Computed values

r²SCAN gives the (10-10) surface of W5Mo3 (space group R32) (6.1 Å film) a mean distance to the closest neighbouring atom of 2.584 Å, a slab thickness between the outermost nuclei of 4.644 Å and a shortest interatomic contact of 2.535 Å. r²SCAN predicts that a (11-20)-oriented surface of Pb3CdTe4 (space group R-3m, rhombohedral) (6.7-Å-thick slab) has a mean distance to the closest neighbouring atom of 2.942 Å, a slab thickness between the outermost nuclei of 4.615 Å and a shortest interatomic contact of 2.711 Å. GGA-PBEsol gives a (11-20)-oriented surface of Fe4PtNi3 (space group R3m, rhombohedral) (6.4-Å-thick slab) a mean distance to the closest neighbouring atom of 2.400 Å, a slab thickness between the outermost nuclei of 5.444 Å and a shortest interatomic contact of 2.299 Å. r²SCAN gives a (100)-oriented surface of Sc4AsTe3 (space group I4/mmm, tetragonal) (14.2-Å-thick slab) a mean distance to the closest neighbouring atom of 2.764 Å, a slab thickness between the outermost nuclei of 12.18 Å and a shortest interatomic contact of 2.608 Å.